With r2SCAN meta-GGA, we obtain for zeta-V4C3 an E_form of -0.63 eV atom⁻¹.
With PET-OMat-S+D3(BJ) (machine-learned potential), we obtain for tetragonal CHN (space group I4mm) (at 2 gigapascals) a lowest zone-center optical phonon frequency (negative if imaginary) of 232.8 cm^-1.
Calculations on TaSn3S3Se5 (space group Pm) with r2SCAN+rVV10 yield a computed VBM–CBM gap of 0.00 eV.
With HSE06 hybrid DFT, we obtain for Ba2AsBr (space group R-3m) an E_form of -1.84 eV atom⁻¹.
With r2SCAN meta-GGA, we obtain for Ag2HgSiS2Se2 (space group Fmm2) a V/N of 24.1 A^3/atom.
Calculations on LaV2B2 (space group I4/mmm) with r2SCAN meta-GGA yield an E_form of -0.22 eV atom⁻¹.
With DFT (PBEsol), we obtain for VMnFeGa (space group P42/mmc) an electronic DOS in a window of about ±0.4 eV centered on the Fermi energy of 0.616 states/eV per atom, a DOS spin polarization near EF of -54.30 %, a maximum site-projected spin moment of 1.084 μ_B and an energy per atom referenced to the F-43m atomic arrangement of -13.95 meV per atom.
Calculations on In3AlGaPAs4 (space group C2) (-1.5% biaxial strain parallel to (100)) with r2SCAN meta-GGA yield an E(ε) − E(0) of 3.693 meV per atom and a direction-averaged in-plane stress σip (positive for tension) of -1.535 GPa.
With GFN1-xTB (tight binding), we obtain for TiRh7 (space group Fm-3m) (-2% biaxial strain parallel to (110)) a V/N of 13.8 A^3/atom.
With r2SCAN meta-GGA, we obtain for Ni3S2 (space group Cmcm) an electronic DOS in a window of about ±0.2 eV centered on the Fermi energy of 0.735 states/eV per atom.
With DFT-LDA, we obtain for Ti2Sn (space group P63/mmc) (+3.6% shear deformation between [1-100] and [0001]) (remark: doubtful: the average over energy may be far from the value at the Fermi level itself, and can even change the other way) an electronic DOS in a window of about ±0.2 eV centered on the Fermi energy of 0.677 states/eV per atom.
Calculations on La3Sb2Te (space group P63/mmc) with PET-MAD-S 1.6 (machine-learned potential) yield a Voigt–Reuss–Hill shear modulus of 26.64 GPa, a polycrystalline Young's modulus (Hill) of 68.03 GPa, an elastic stiffness constant C11 of 77.44 GPa, an elastic stiffness constant C12 of 33.08 GPa, an elastic stiffness constant C13 of 38.85 GPa and an elastic stiffness constant C33 of 82.27 GPa.
With r2SCAN meta-GGA, we obtain for Hf3Au3Zn3Al2Ga (space group P-1) a ρ_calc of 11.82 g cm⁻³, a ⟨dNN⟩ of 2.828 Å, a length of lattice vector a of 5.807 Å, a unit cell dimension b of 9.014 Å, a c-axis length of 9.152 Å and a ⟨d⟩ from the Hf site to its 12 NNs of 2.883 Å.
Calculations on nickelphosphide (trinickel phosphide) (+2.4% axial strain along [001] at fixed cross-section) with r2SCAN meta-GGA yield an electronic DOS in a window of about ±0.4 eV centered on the Fermi energy of 0.634 states/eV per atom, an E(ε) − E(0) of 4.642 meV per atom and a uniaxial stress (tension positive) of 6.194 GPa.
Calculations on Sc2ZrIn (space group P4/mmm) with HSE12s yield a Debye temperature derived from elastic moduli of 341.6 K.
Calculations on Al2SiSe (space group R-3m) with MACE-MPA-0 (machine-learned potential) (remark: without LO-TO splitting) yield a highest Γ-point phonon frequency of 288 cm^-1.